Simulation summary

tetragonal HfWGeSi3 (space group P4mm) was studied in BEEF-vdW, where its volume equals 15.2 Å³/atom.

tetragonal ZnNi2Ga (space group P4/mmm) was studied in LDA, where its density of states within about 0.2 eV of the Fermi level equals 0.533 states/eV per atom and its mean Fermi velocity equals 5.265 10⁵ m/s.

orthorhombic TaTiMo2P4 (space group Pmm2) was studied in mBEEF, where its density of states within about 0.2 eV of the Fermi level equals 0.328 states/eV per atom.

RbIBrCl (space group R3m) was studied in PBEsol, where its highest zone-centre vibration of the computed cell equals 236.8 cm⁻¹ and its energy of mixing from RbIBr2 and RbICl2 in the R-3m structure equals 3.670 meV/atom.

MgAl2Se4 (space group P-42m) was studied in PBEsol (remark: without LO-TO splitting), where its top optical phonon equals 411 cm-1.

tetragonal ordered Hg0.2Cd0.8Se (space group I-4) was studied in PET-OMAD-S (machine-learned potential) (remark: without LO-TO splitting), where its top optical phonon equals 189 cm-1.

monoclinic InGa5Te3Se3 (space group Cm) (+2% strain applied along the [010] axis) was studied in r²SCAN+D3(BJ) (remark: without LO-TO splitting), where its top optical phonon equals 291 cm-1.

Within LDA, CuAlSeTe (space group Cc) is found to have an energy of formation of -0.45 eV/atom.